DFT results

With hybrid DFT (HSE06), we obtain for Na3VSe4 [I-42d] a calculated direct gap E_g^dir of 1.86 eV.